| crystal | symmetry | system | functional | calculated VBM–CBM gap [eV] |
|---|---|---|---|---|
| Cs₂CdS₂ | Ibam, #72 | +1.6% biaxial (010) strain at constant perpendicular cell length | MS1 | 2.75 |
| GeH₃Cl | Cmc2₁, #36 | 4.5 GPa | mBEEF | 5.33 |